DFT results

Compound, Symmetry, System, Theory, Remark, Result
TiAlN2, I41/amd, B trapped at a vacancy of N, PBEsol on rescaled r2SCAN geometries, not checked against measurements, log10 of the vacancy concentration per host atom required to trap 50% of the B at 100 °C -68.3; log10 of the vacancy concentration per host atom required to trap 50% of the B at 400 °C -37.8; log10 of the vacancy concentration per host atom required to trap 50% of the B at 800 °C -23.6
amorphous oxide of Ga and Zn in the atomic ratio 1:1, -, "O atom (of a hydroxyl; neighbours Ga at 1.83 Å (which has 4 O), Ga at 2.04 Å (5 O); H at 0.968 Å; 0.97 Å from the defect) at an O vacancy holding two H (charge +2; as one H on metal and a hydroxyl; the missing O was bonded to 2 Ga and 1 Zn; nearest metals Ga at 1.7 Å, Ga at 1.9 Å, Zn at 2.3 Å, Zn at 2.7 Å and Ga at 3.4 Å)", LAK on r2SCAN geometries, such values missed their lab check; a learned potential made the glass, ¹⁷O C_Q 7.26 MHz; EFG asymmetry parameter η 0.89
surface reaction HCOOH_ads → COOH_ads + H_ads on Rh(211) with 9.4 × 10¹⁴ cm⁻² of preadsorbed CO, -, cell cross-section 1.07 nm^2, rev-vdW-DF2, "not checked against measurements; the layer rearranges into a higher form than its reference, and a lower one may exist", ΔE of reaction with adsorbates at infinite separation 0.13 eV
bare Ir(111), -, "ordered monolayer of the phosphonic acid C18H39O3P (R-PO(OH)2 → RPO3* + H2, R = octadecyl), 5.24 molecules per nm², 1 per cell", optB88-vdW on rev-vdW-DF2 geometries, this kind of calculation missed its lab check; such changes were mostly too negative; noisy by about 0.05 eV, ΔΦ -1.97 eV
amorphous SiC:H with a hydrogen content of 42 at.% (simulation cell Si₄₀C₄₄H₆₀), -, "reaction Si-C + H2S → Si-SH + H-C of one molecule with one Si-C bond, single typical site, bond length 1.86 Å, target Si coordination: 1 H and 3 C, leaving C coordination: 4 Si, angles to the bond at C: 95°, 104°, 109°", r2SCAN on r2SCAN+rVV10 geometries, not checked against measurements; the glass is a bond-switching model, energy of the molecular precursor state relative to the gas-phase molecule plus the empty glass 0.84 eV
a parallel bilayer of CdI2-type ZnBr2 on SnS2 sliding from AbC AbC to AbC BcA stacking, -, "sites lettered from the bottom, anions in capitals, strained to a common lattice", LDA, not checked against measurements, peak interlayer shear stress out of AbC AbC stacking 324 MPa
amorphous In-Ga-Zn oxide (In:Ga:Zn = 4:1:1), -, "O atom (bonded to 2 In and 1 Ga; 3.64 Å from the defect) at an O vacancy with one H 2.5 Å away (charge -1; as H on metal; the missing O was bonded to 4 In; the metals nearest to the vacant site are In at 1.9 Å, In at 2.0 Å, In at 2.0 Å, In at 2.4 Å and In at 3.7 Å)", r2SCAN, "such values missed their lab check; a learned potential made the glass; the structure isn't a minimum in HSE06; it may ionize in a larger cell; metals trap two of the electrons, and in HSE06 such forms are almost never as stable as charge +1; includes a lasting rearrangement of the glass", ¹⁷O C_Q 5.09 MHz; EFG asymmetry parameter η 0.17
a shorted capacitor of polar (Pca21) Hf0.5Zr0.5O2 (001) between N-ended TiN(111) electrodes, -, "8 cation planes thick, ordered alloy, rock-salt TiN strained to fit the film, abrupt single-domain model, polarization counted from cubic fluorite, with 1/2 O added for each outermost cation at its top interface, at the top electrode", PBEsol on r2SCAN+rVV10 geometries, the same calculation in r2SCAN+rVV10 missed its lab check; an electrode reconstructed; includes any change in the interface's bonding, Φ_n(P away from electrode) − Φ_n(P toward electrode) 0.44 eV
AuAl2, Fm-3m, "free-standing 1.49 nm thick (110) film, 7 atomic layers", r2SCAN, not checked against measurements, energy per atom relative to the bulk crystal at 0 K 0.203 eV atom⁻¹; effective surface energy γ_eff at 0 K (excess energy per nominal area) 1.34 J/m^2
monoclinic indium gallium zinc oxide, "P2/m, #10", "pair made of a fluorine interstitial and a tungsten atom occupying an indium lattice site, cations ordered, In site, first shell of 6 O with mean distance 2.19 Å, m_tot = 0 μB at q = +2 and 1 μB at q = +1, metastable (not lowest-energy) state at q = +1", HISS + one-dimensional multiphonon theory with HSE06 coupling, "from an extrapolated curve; near or past the s-wave limit, so it only shows fast capture; such values missed their lab check badly, and real capture can be far faster", direct MPE electron capture cross section at room temperature (initial charge +2) 1.9e-13 cm²
cubic boron monoarsenide, -, "pair made of a carbon atom occupying an arsenic lattice site and arsenic on the boron site, charge -1, atom: C with 3 B at 1.63 to 1.68 Å and 1 As at 2.16 Å, part of the defect", r2SCAN ΔSCF, "such values missed their lab check; one k-point can split like atoms by about 0.3 eV; less sure, as charge may have moved towards the hole", C 1s XPS chemical shift vs. C on the As site (q = -1) -0.90 eV; core-hole screening contribution to the C 1s binding-energy shift with respect to substitutional C_As with charge -1 -0.65 eV
GaF₃(011̄2) (6-fold coordinated site), -, "reaction Ga(OCH3)2* + F* + CH3OH(g) → Ga(OCH3)3* + HF(g) at a top Ga atom (originally bonded to 6 F), 2.01 nm^2 surface supercell", RPBE//r2SCAN+rVV10, not checked against measurements; a state may be metastable, reaction energy of the ligand's uptake 0.83 eV
bare Co(0001) facet, -, "reaction AlCl3 → AlCl2* + Cl* (dissociative adsorption), periodic surface cell, 0.84 nm²", r2SCAN+rVV10, other bonds change too, zero-point energy correction to the reaction energy from the separated reactants to the product 0.00 eV
orthorhombic yttrium trifluoride, "Pnma, #62", "bromine atom occupying a fluorine lattice site, at the 4c lattice site, which has 3 yttrium and 8 fluorine atoms as neighbours (mean distance 2.63 Å)", DD-RSH-CAM, the carriers may be the host's own; a charge may not be stable; the host's gap may be too wide, ε(4+/2+) − E_v 3.58 eV; E_c − ε(4+/2+) 9.94 eV; ε(0/2-) − E_v 11.94 eV; E_c − ε(0/2-) 1.58 eV; ε(2-/3-) − E_v 11.94 eV; E_c − ε(2-/3-) 1.58 eV
two C atoms substituting for neighbouring Se atoms in the same atomic plane of free-standing monolayer 2H-WSe₂, -, -, rev-vdW-DF2, -, lowest-energy charge state for a mid-gap Fermi level 0.00 e
clean tetragonal W₂N(001) with the β-Mo₂N structure, -, "ordered monolayer of the thiol C12H26S (R-SH → RS* + ½ H2, R = dodecyl)", BEEF-vdW on rev-vdW-DF2 geometries, this kind of calculation missed its lab check, most favorable packing density by energy per molecule (3.64 or 5.46) 3.64 molecules/nm²
4-layer GaSe stack in AbbA BccB CaaC AccA stacking order, -, "site letters run upward through the stack, cations lowercase and anions uppercase", r2SCAN+rVV10, not checked against measurements, interlayer binding energy per unit area per interface 15.02 meV/Å²; electrostatic potential jump from the vacuum below to the vacuum above -35.7 mV; out-of-plane 2D polarization (positive upward) -0.316 pC/m
HfF₄ (1̄11) surface, -, "ligand transfer F* + Hacac → acac* + HF, which hands acac to a top Hf atom (originally bonded to 6 F), 1.78 nm^2 surface supercell", RPBE//r2SCAN+rVV10, r2SCAN+rVV10 missed its lab check on barriers, energy barrier from the adsorbed state 0.71 eV; energy of the TS referenced to the separated reactants 0.58 eV; energy barrier of the back reaction from the adsorbed products 0.57 eV
gallium(III) nitride, -, "pair made of a gallium monovacancy and a manganese atom occupying a gallium lattice site, ground-state configuration in each charge state", r2SCAN, the spin is unsure; not checked against measurements, "lowest eigenvalue of the elastic dipole tensor in charge state -1, with the Fermi level at the VBM (positive for lattice expansion) -2.4 eV; intermediate principal value of the elastic dipole tensor (positive = expansive) for charge state -1, Fermi level at the VBM 2.2 eV; highest principal component of the elastic dipole tensor, P_max (charge state -1, Fermi level at the valence band maximum, positive for expansion of the host) 6.0 eV"
vanadium interstitial in amorphous W₃₉Si₂₃N₃₈, -, "inserted into the largest voids, then relaxed, average over sites", PBEsol on r2SCAN geometries, not checked against measurements; a learned potential made the glass; the glass settled further at some sites, insertion energy relative to bulk V -0.78 eV
an O vacancy holding one H in amorphous In-Ga-Mg oxide (In:Ga:Mg = 1:1:1), -, "charge -1, with H bonded to Ga at 1.57 Å, and 2.74 Å from the nearest O", r2SCAN, a learned potential made the glass; this method's wavenumbers just missed their lab check, top harmonic frequency among the H vibrations 1851 cm⁻¹; H Bader charge -0.43 e
P42/nmc tetragonal Hf₀.₅Zr₀.₅O₂ containing 3.12% aluminum and 3.12% phosphorus on the metal sites, -, "no applied stress, one SQS realization with cell contents Hf₁₅Zr₁₅AlPO₆₄", r2SCAN, "not checked against measurements; the tetragonal cell is distorted, and is tetragonal only on average", shortest axis of the pseudocubic unit cell 5.067 angstrom; second-longest pseudocubic lattice parameter 5.067 angstrom; longest edge of the pseudocubic cell 5.216 angstrom
the aqueous cleavage of the Si-N bond of Si(NH2)2(OH)-N(SiH3)2 (a cluster model of silicon nitride) by water (helped by NH3), -, "3 further explicit waters, etchant at 1 mol/L, associative path", ωB97M-V/C-PCM//B3LYP-D4, this method missed its lab check, "relative Gibbs energy of the pre-reactive complex (25 °C, separated reactants as zero) 32.7 kJ mol⁻¹; ΔG(separated reactants → TS1) for Si-O formation with 2 H transfers at 25 °C 69.8 kJ mol⁻¹; relative Gibbs energy of the intermediate adduct (25 °C, separated reactants taken as zero) 19.4 kJ mol⁻¹; G(TS2) − G(separated reactants) for the Si–N bond-breaking step at 25 °C 78.1 kJ mol⁻¹; G(product complex) − G(separated reactants) at 25 °C -1.2 kJ mol⁻¹"
VN, P-6m2, "Ag migration by the vacancy mechanism, on N's site, paired with a vacancy of N", RPBE on r2SCAN geometries, the same calculation in r2SCAN missed its lab check; an upper bound, activation energy for diffusion with a frozen-in vacancy concentration 2.11 eV
alpha-quartz SiO2, P3221, "Ge on Si's site next to S on O's site, charge -1, spin 1/2, about C1 symmetry, nucleus: O with 1 Si at 1.59 Å and 1 Ge at 1.84 Å, 1.84 Å from the atom with the most spin", HSE06, "a lower, rearranged state exists", p contribution to the site's PAW-sphere spin magnetisation 0.115 electrons
tetragonal dititanium nitride, "P4₂/mnm, #136", "argon interstitial migration, in the (001) plane, where transport is slowest", r2SCAN + harmonic transition-state theory, "not checked against measurements; one saddle of the network is mostly a move of host atoms, with an assumed prefactor; in at least one functional the barrier is too small to resolve; rough, as the barrier is comparable to kT", "log10 diffusivity (m²/s, T = 100 °C) -40.8; log10 diffusivity (m²/s, T = 400 °C) -25.6; log10 diffusivity (m²/s, T = 800 °C) -18.6; activation energy for diffusion from the Arrhenius slope at 400 °C 2.52 eV; log₁₀[D₀/(m² s⁻¹)] at 400 °C -6.7"
"ScF₃(100), fivefold site", -, "reaction Sc(C2H5)2* + F* + C2H6(g) → Sc(C2H5)3* + HF(g) at a top Sc atom (originally bonded to 5 F), 1.62 nm^2 surface supercell", rev-vdW-DF2//r2SCAN+rVV10, not checked against measurements; includes a rearrangement of the surface, reaction energy of the ligand's uptake 3.18 eV
amorphous oxide of In and Zn in the atomic ratio 1:2, -, "In atom (bonded to 4 O; to 5 O without the defect; 2.41 Å from the defect) at an O vacancy holding two H (charge 0; as two H on metals; the missing O was bonded to 2 In and 1 Zn; nearest metals Zn at 1.8 Å, In at 1.9 Å, In at 2.4 Å, In at 3.1 Å and Zn at 3.6 Å)", HSE06 on r2SCAN geometries, "such values missed their lab check, which had only other elements; a learned potential made the glass", nuclear quadrupole interaction constant C_Q(¹¹⁵In) 201 MHz
SiH3SiH2SiH2 adsorbed on Si-terminated Mo3Si(110) precovered with 5.9 I per nm², -, 1.35 nm² cell, optB88-vdW//rev-vdW-DF2, the same calculation in rev-vdW-DF2 missed its lab check on clean surfaces, formation energy with SiH₄(g) and H₂(g) as reference states 0.24 eV
monoclinic ZrO2, P21/c, "Fe on Zr's site, charge -2, spin 2, about C1 symmetry, nucleus: O with 2 Zr at 1.96 to 2.07 Å and 1 Fe at 2.09 Å, 2.09 Å from the atom with the most spin", r2SCAN on HSE06 geometries, in a test radical the isotropic part was over 25% off the all-electron value, isotropic ¹⁷O hyperfine constant A_iso -11.9 MHz; anisotropic part b of the ¹⁷O hyperfine interaction (A∥ = a_iso + 2b) -1.89 MHz
O-deficient orthorhombic Pca2_1 ZrO₂ with uncompensated vacancies on 1.56% of the O sites, -, "(001) orientation, 0% equibiaxial strain, Zr₃₂O₆₃ simulation cell, homogeneous switching through the tetragonal (T) phase", PBEsol, the same calculation in r2SCAN+rVV10 missed its lab check; real films switch at far lower fields, "intrinsic coercive field from max. dE/dP along the path, forward switching 10.5 MV/cm; intrinsic coercive field from the maximum slope of the switching path, backward 10.6 MV/cm"
cubic titanium mononitride, "Fm3̄m, #225", "densely packed B-step with triangular microfacets on the Ti termination of the (111) surface, (221) vicinal, 8.6 Å terraces, step height 1 layer, no reconstruction, 2nd-lowest-energy edge termination (PBEsol, midpoint μ), min. CN = 2 at Ti, N deficit 0.33 atoms/period vs bulk + terraces", LDA on rescaled PBEsol geometries, the same calculation in r2SCAN+rVV10 missed its lab check; the unreconstructed terrace may be unstable against steps, "step energy per repeat unit at the midpoint of the pure-element chemical potential limits 938 meV; step formation energy β per unit length (chemical potentials halfway between the elemental limits) 317.3 meV/Å; E_step per period (Ti-rich, μ_Ti = μ of pure Ti) 212 meV; E_step per period (N-rich, μ_N = μ of pure N) 1664 meV"